Calculated properties

Task: estimate the HSE result for Rh₆NiAl₅(010) [Cmmm] (12.6 Å thick) (remark: doubtful).
Answer: electron work function 4.71 eV

Task: estimate the GGA-PBEsol result for HfRhGe [P31m].
Answer: DOS near EF (about ±0.4 eV) 0.588 states/eV per atom

Task: estimate the HSE result for Sc₄ZrAg₅ [P4/mmm].
Answer: theoretical VBM–CBM gap 0.00 eV

Q: What does WC give for Sc₃Ru₂Ni(110) [P4/mmm] (6.7 Å thick)?
A: The DOS near EF (about ±0.2 eV) is 0.852 states/eV per atom.

Task: estimate the HSE result for a neutral Sr vacancy (5-fold site) in SrSnO3 [C2221] (40-atom cell, from the pure elements).
Answer: formation energy E_f 9.01 eV

Q: What does revTPSS give for Bi incorporated on the Sn sublattice (Bi(Sn)) in a sheet of SnGeSe₄ (sublattice concentration 1/4)?
A: The theoretical max. energy gap near EF is 0.448 eV and the theoretical E_gap (HOMO-LUMO) is 0.000 eV.

Q: What does GGA-PBEsol give for Au₈Sn [I4/mmm]?
A: The DOS near EF (about ±0.4 eV) is 0.331 states/eV per atom.

Q: What does r²SCAN give for Ag incorporated on the Au sublattice (Ag(Au)) in Sr₈RhAu₂ [C2/m] (sublattice concentration 1/6)?
A: The DOS near EF (about ±0.4 eV) is 0.669 states/eV per atom.

Task: estimate the HSE result for Pb incorporated on the Al sublattice (Pb(Al)) (site 2 of 5) in La₂AuAl₇ [P4mm] (sublattice concentration 1/28).
Answer: ΔE_sub 1.07 eV

Task: estimate the r²SCAN result for Sn₂Si₆C₇Ge [Cm].
Answer: lattice parameter a 22.43 Å, b 3.273 Å and lattice constant c 5.751 Å

Task: estimate the HSE result for a thin film exposing the (101̄0) face of GdLa₂O₃ (~9 Å thick, indexed on the ordered crystal's axes, outermost La replaced by Y).
Answer: electron work function 3.39 eV

Task: estimate the HISS result for AgCl(110) [P4₂/mnm] (7.5 Å thick) (remark: doubtful: it includes the strain energy of another functional's geometry).
Answer: surface energy per unit area 0.12 J/m2

Q: What does HSE give for a neutral Na vacancy (V(Na)) (site 2 of 3) in Na₃HgF₆ [R3] (simulation box of 30 atoms) (remark: doubtful: the average over energy may be far from the value at the Fermi level itself, and can even change the other way)?
A: The DOS near EF (about ±0.4 eV) is 0.557 states/eV per atom.

Task: estimate the r²SCAN result for a neutral N vacancy (V(N)) in Zr₅N₂ [P1̄] (28-atom cell, N-rich growth conditions).
Answer: formation energy E_f 4.21 eV

Q: What does LDA give for Zn₅S₂SeTe₂(010) [Cm] (4.0 Å thick)?
A: The valence band maximum below the vacuum level is 6.05 eV.

Task: estimate the rSCAN result for a sheet of SnSeS (remark: doubtful: the cell and its end members may not have kept one structure).
Answer: alloy formation energy referenced to the corresponding SnS₂ and SnSe₂ sheets 6.716 meV per atom

Q: What does HSE give for SrLa₂Sn₂ [P4/mbm]?
A: The DOS near EF (about ±0.2 eV) is 0.381 states/eV per atom.

Q: What does vdW-DF-C09 give for CsCl-type CoSi [Pm3̄m]?
A: The DOS near EF (about ±0.4 eV) is 0.751 states/eV per atom, the spin polarisation near the Fermi level is -25.77 % and the highest spin magnetic moment among all atomic sites is 0.393 Bohr magnetons.

Task: estimate the r²SCAN result for Pd substituting for Ru (site 3 of 4) in Ti2NbRu3 [P4/mmm] (4.17% Pd) (remark: doubtful: the cells may differ in a second way, such as a distortion that only some of them made, so their differences needn't come from the stated change).
Answer: average distance from the dopant site to its 8 nearest neighbors 2.690 Å

Q: What does GGA-PBEsol give for a neutral Cu vacancy in Ti2Ni3Cu [P-3m1] (36-atom cell)?
A: The DOS near EF (about ±0.4 eV) is 0.883 states/eV per atom.

Q: What does GGA-PBEsol give for Sc₂AgGa₂(010) [C2/m] (6.3 Å thick)?
A: The electron work function is 4.09 eV.

Task: estimate the LDA result for MgO(112̄0) [P6₃mc] (4.9 Å thick).
Answer: theoretical minimum direct band gap 2.646 eV
In the lab, bulk MgO (Fm-3m) shows a band gap of 7.8 eV (direct).

Task: estimate the PET-OMat-S (machine-learned potential) result for HfCoNiZn [F4̄3m].
Answer: volume per atom 13.8 Å³ per atom

Task: estimate the r²SCAN-L result for NbVMo2Pt8 [Fmmm].
Answer: volume per atom 15.4 Å³ per atom